First-principles data

We ran r²SCAN+rVV10 on a sheet of HfTiS2Se2 (P2/m) (3 layers) and found that its ionization potential is 5.9 eV.